With EAM (force field), we obtain for orthorhombic Mo1 W2 (Cmme) (biaxially strained by +3.6% in the (001) plane, cell otherwise fixed) a strain energy of 78.55 meV atom⁻¹ and an average in-plane stress (σ$_{xx}$ + σ$_{yy}$)/2 (tensile > 0) of 20.11 GPa.
Calculations on NiAs-type MoN (biaxially strained by +0.75% in the (0001) plane) with SevenNet-0 (machine-learned potential) yield a strain energy of 1.948 meV atom⁻¹ and an average in-plane stress (σ$_{xx}$ + σ$_{yy}$)/2 (tensile > 0) of 4.088 GPa.
With PET-OMat-S (machine-learned potential), we obtain for Ti6GaPb (P-6m2) (+3% uniaxial strain along [11-20], other dimensions held) a strain energy of 5.995 meV atom⁻¹ and a uniaxial stress (+ tensile, − compressive) of 3.406 GPa.
Calculations on rock salt TiN ([111] axis strained uniaxially by +1.5%) with PET-MAD-S 1.6 (machine-learned potential) yield a strain energy of 1.993 meV atom⁻¹ and a uniaxial stress (+ tensile, − compressive) of 4.560 GPa.